Simulation summary

1. ordered Hg0.5Cd0.5S0.5Te0.25Se0.25 [#8], Cm order: Stillinger-Weber (force field) polycrystalline shear wave velocity 1.905 km/s, θD^el 209.7 K
2. WFeRu6 [P4/mmm]: r2SCAN meta-GGA (remark: not the ground state) polycrystalline shear wave velocity 3.373 km/s, θD^el 468.4 K
3. CoCu6 [R-3]: r2SCAN meta-GGA polycrystalline shear wave velocity 2.596 km/s, θD^el 384.1 K
4. CoAg2Sr2O2Se2 [#139]: r2SCAN meta-GGA polycrystalline shear wave velocity 2.449 km/s, θD^el 308.7 K
5. CaCoAuSi2 [I-4m2]: r2SCAN meta-GGA polycrystalline shear wave velocity 3.063 km/s, θD^el 394.2 K
6. Pt3CrY2Si4 [#115]: DFT (PBEsol) polycrystalline shear wave velocity 2.615 km/s, θD^el 341.6 K
7. ZnMnF4 [#2]: PET-OMat-S (machine-learned potential) (remark: not the ground state) polycrystalline shear wave velocity 2.567 km/s, θD^el 367.5 K
8. InCo3Y3 [#63]: r2SCAN meta-GGA polycrystalline shear wave velocity 2.092 km/s, θD^el 255.3 K
9. ordered Sn0.2Si0.8C [#160]: DFT (PBEsol) polycrystalline shear wave velocity 5.961 km/s, θD^el 870.1 K
10. Ga2CuTe4 [#111]: HSE06 hybrid DFT polycrystalline shear wave velocity 1.446 km/s, θD^el 156.4 K
11. Ag2HgBr2I2 [P1]: GFN1-xTB (tight binding) polycrystalline shear wave velocity 1.018 km/s, θD^el 103.1 K
12. CsLiSe [Cmcm]: DFT (PBEsol) polycrystalline shear wave velocity 1.255 km/s, θD^el 125.0 K
13. LaSeH [#187]: WC polycrystalline shear wave velocity 2.873 km/s, θD^el 354.0 K
14. Ga2ZnCuRh4 [#107]: PET-MAD-S 1.6 (machine-learned potential) polycrystalline shear wave velocity 2.776 km/s, θD^el 390.7 K
15. Ni2Cu2Zn [R-3m]: DFT (PBEsol) polycrystalline shear wave velocity 2.662 km/s, θD^el 396.6 K
16. Co2Lu2Y2Mg3 [#12], C2/m order with 75% unlike pairs: PET-OMat-S (machine-learned potential) polycrystalline shear wave velocity 2.067 km/s, θD^el 240.0 K